Simulation summary

r²SCAN on HSE06 geometries gives N on O's site next to interstitial Cu in monoclinic HfO2 [P21/c] (charge -1, spin 1/2, on the O site with 4 Hf at a mean 2.20 Å, about C1 symmetry, nucleus: Cu with 3 O at 1.97 to 2.24 Å, 1 N at 2.11 Å and 6 Hf at 2.63 to 2.82 Å, part of the defect and with the most spin) (remark: this charge is never the stable one) a local spin population from Voronoi analysis of 0.266 electrons.
PBEsol on HSE06 geometries gives the (Be_Si + Al_Si) complex in 4H-carborundum [P63mc] (4H polytype, charge 0, spin 1/2, on the hexagonal site of Si and the quasi-cubic site of Si, about Cs symmetry, nucleus: Si with 4 C at 1.87 to 1.90 Å, 1.87 Å from the atom with the most spin, mean of 2 alike, the lower in isotropic coupling's size of 2 such) (remark: the ground state is unsure; a mean over unlike nuclei or directions; may be spin-contaminated) a local spin population from Voronoi analysis of 0.009 electrons.
DD-PBE0 on HSE06 geometries gives Pt on Sn's site in rutile SnO2 [P42/mnm] (charge +1, spin 1/2, about D2h symmetry, nucleus: Sn with 6 O at 2.06 to 2.11 Å, 3.73 Å from the atom with the most spin, mean of 4 alike) a local spin population from Voronoi analysis of 0.000 electrons.
DD-PBE0 on HSE06 geometries gives Mg on Ga's site next to a vacancy of As in zinc-blende GaAs [F-43m] (charge +1, spin 1/2, about C3v symmetry, nucleus: Ga with 4 As at 2.45 to 2.46 Å, 7.8 Å from the atom with the most spin, mean of 6 alike) (remark: this charge is never the stable one; not fully relaxed) a local spin population from Voronoi analysis of 0.002 electrons.
r²SCAN on HSE06 geometries predicts that the (v_Ga + Mn_Ga) complex in gallium mononitride (charge -3, spin 2, about Cs symmetry, nucleus: Mn with 4 N at 1.83 to 2.07 Å, part of the defect and with the most spin) (remark: may be spin-contaminated) has a local spin population from Voronoi analysis of 3.833 electrons.
PBEsol on HSE06 geometries gives La on Hf's site next to W on Hf's site in HfZrO4 [Pc] (polar orthorhombic phase, Hf and Zr in alternate (001) planes, charge -1, spin 1, about C1 symmetry, nucleus: La with 8 O at 2.23 to 2.92 Å, part of the defect, 3.68 Å from the atom with the most spin) a local spin population from Voronoi analysis of 0.007 electrons.
PBEsol on HSE06 geometries gives the (v_Si + Bi_Si) complex in elemental silicon (charge 0, spin 1/2, about Cs symmetry, nucleus: Bi with 3 Si at 2.71 Å, part of the defect, 3.35 Å from the atom with the most spin) (remark: the ground state is unsure; may be spin-contaminated) a local spin population from Voronoi analysis of 0.015 electrons.
HSE06 predicts that Mn on La's site in hexagonal La2O3 [P-3m1] (charge -1, spin 5/2, about C3v symmetry, nucleus: La with 7 O at 2.35 to 2.81 Å, 5.52 Å from the atom with the most spin) has a local spin population from Voronoi analysis of 0.002 electrons.